First-principles data

BiF3 (R-3) / r2SCAN+rVV10 / computed electronic band gap: 4.97 eV
CsSmHf2O6 (Pmc2_1) / r2SCAN, of the electrons alone, at long wavelengths / refr. index: 2.102 / birefringence Δn: 0.016